When NiCo2Mo3 [P-6m2, hexagonal] is calculated with vdW-DF-cx, the net spin moment is 0.12 Bohr magnetons per atom.